Computed values

Q: What does rev-vdW-DF2 give for CH3CH* → CH2CH* + H* on Mo(321)?
A: The C-H bond length in the transition state (breaking bond) is 1.49 angstrom, the ν‡ (magnitude of the imaginary frequency, fixed slab) is 877 cm^-1, the Bader charge on the adsorbate in the transition state (net) is -0.77 e and the ΔZPE‡ (forward) is -0.09 eV.

Q: What does r2SCAN+rVV10//rev-vdW-DF2 give for the reaction CH3N* → CH3* + N* on Al-terminated θ-CuAl2(001) (remark: not checked against measurements)?
A: The reaction energy with each species adsorbed separately is -0.06 eV.

Task: estimate the r2SCAN+rVV10 result for wurtzite AlN with 4.17% Cr on the cation sublattice (0 GPa, Al46Cr2N48 quasirandom supercell, single configuration).
Answer: longitudinal acoustic velocity along c (open circuit) 10.79 km/s

Q: What does PBE0-D3(BJ)//ωB97X-D3(BJ) give for the reactant complex of the gas-phase ligand exchange SiH3N(CH3)2 + Zn(C2H5)2 → SiH3CH2CH3 + Zn(N(CH3)2)(C2H5) (singlet state) (remark: not checked against measurements)?
A: The enthalpy change from the free reactants at 298 K is -27.8 kJ mol⁻¹.

Q: What does RPBE on rescaled r2SCAN geometries give for O trapped at a vacancy of Hf in HfN [Fm-3m] (O next to 3 Hf and 4 N) (remark: not checked against measurements; a site further from the vacancy may bind it more)?
A: The E_b of interstitial O to the vacancy (no ZPE, E_b > 0 for attraction) is 0.11 eV and the O–vacancy binding energy (relative to interstitial O, positive for attraction, with r2SCAN ZPE correction) is 0.13 eV.

Task: estimate the r2SCAN+rVV10 result for ilmenite LaYO3 (SG R-3, σ_ij = 0) (remark: not checked against measurements; the ilmenite-type cell's phonons weren't tested).
Answer: mean bond distance around La 2.429 angstrom, La effective coordination number 5.8, mean bond distance around Y 2.288 angstrom and Y effective coordination number 5.9

Task: estimate the DD-PBE0 on HSE06 geometries result for the point defect Cl_{Si} in diamond cubic Si [Fd-3m, #227] (charge +2, spin 1/2, about C2v symmetry, nucleus: Cl with 2 Si at 2.39 to 2.47 Å, part of the defect, 2.97 Å from the atom with the most spin).
Answer: ³⁵Cl quadrupole coupling constant -23.9 MHz and spin density integrated over the atom's Voronoi cell 0.053 electrons

Q: What does GGA-PBEsol give for Ge/Ru(0001) (single adatom) (remark: not checked against measurements)?
A: The adsorption energy referenced to the isolated gas-phase atom (negative if bound) is -5.327 eV.

Q: What does r2SCAN+rVV10 give for the reaction N(surface) + 3/2 F2(g) → 3 F(surface) + 1/2 N2(g) on initially bare β-Si3N4(10-10), after replacing 1.5 N per nm² by 3 F each (1.32 nm² cell) (remark: not checked against measurements; a rebuilt layer, which a real surface needn't reach)?
A: The ΔE_r averaged over coverage from 0 to this value is -15.38 eV.

Task: estimate the optB88-vdW//rev-vdW-DF2 result for the reaction AlH(acac)* → Al(acac)* + H* on Al/Rh-terminated RhAl(110) (acac: acetylacetonate) (remark: the same calculation in rev-vdW-DF2 missed its lab check; an earlier saddle may be higher).
Answer: activation energy from the adsorbed reactant 0.05 eV

Q: What does r²SCAN give for an In atom (bonded to 5 O; 3.25 Å from the defect) at interstitial H (charge -1; as a hydroxyl; nearest metals Zn at 2.3 Å, Zn at 2.4 Å, In at 2.5 Å, In at 2.7 Å and In at 3.3 Å) in amorphous In-Ga-Zn oxide (In:Ga:Zn = 2:1:2) (remark: not checked against measurements; a learned potential made the glass; metals trap two of the electrons, and in HSE06 such forms are almost never as stable as charge +1; includes a lasting rearrangement of the glass; without the cell's charged background, about 0.2 eV higher per unit of positive charge; with the core hole its sign may differ)?
A: The In 1s BE shift (initial state only) vs. mean In BE of the defect-free film is -0.23 eV and the initial-state indium 1s core-electron binding energy minus that of the same atom without the defect is -0.50 eV.

Task: estimate the ωB97M-V/SMD//B3LYP-D4 result for the first intermediate species in the mechanism by which OH⁻ splits the Si–N linkage of Si(OH)3–NHCH3 (a molecular cluster model of SiCN) in water (3 further explicit waters, etchant at 1 mol/L, associative path; at this point: adduct).
Answer: Wiberg bond index of the Si–N bond to the leaving group 0.68, net atomic charge of the silicon centre from intrinsic atomic orbitals 1.82 e and net atomic charge of the leaving N from IAO population analysis -0.84 e

Task: estimate the RPBE//rev-vdW-DF2 result for SiBrCl surface species on a TaSi2(10-12) slab with silicon termination (remark: the same calculation in rev-vdW-DF2 missed its lab check).
Answer: formation energy relative to HCl(g), SiH4(g), HBr(g) and H2(g) -1.46 eV

Q: What does B3LYP-D4/C-PCM give for the first transition state in the aqueous cleavage of the Si-H bond of Si(GeH3)(SiH3)(OH)-H (a cluster model of SiGe) by HF2⁻ (3 further explicit waters, etchant at 1 mol/L, associative path; at this point: Si-F forms)?
A: The interatomic distance r(Si-H) for the bond to the departing group is 1.486 angstrom, the imaginary frequency (absolute value) is 102 cm^-1, the forming Si–F bond distance is 2.127 angstrom and the attack angle relative to the bond to the leaving group is 81 °.

Task: estimate the HSE06-D3(BJ)//r2SCAN+rVV10 result for the reaction N-H* + AsH3 → N-AsH2* + H2 on amorphous Si2N2O slab bearing NH2 (1.7 nm⁻²), OH (3.4 nm⁻²) and NH (3.4 nm⁻²) (supercell area of 1.18 nm²) (remark: r2SCAN+rVV10 missed its lab check on barriers; its edge-sharing tetrahedra may be unusually reactive; one patch of a glass that a learned potential made; the slab has a lower form).
Answer: activation barrier from the adsorbed state 2.23 eV and TS energy relative to separated reactants 1.84 eV

Task: estimate the harmonic transition-state theory on r2SCAN+rVV10//rev-vdW-DF2 result for *AlH2Cl → *AlH2 + *Cl on the Al/Ir-terminated IrAl(110) facet (remark: the same calculation in rev-vdW-DF2 missed its lab check on barriers; a bond is so stretched that an adsorbate may be little more than its pieces).
Answer: log10(k_1/s⁻¹), forward step, T = 200 °C 1.6, log10(k_1/s⁻¹), forward step, T = 300 °C 3.5, log10(k_1/s⁻¹), forward step, T = 400 °C 4.8 and log10 k_b (s⁻¹ per site, unit coverages) at 300 °C 11.9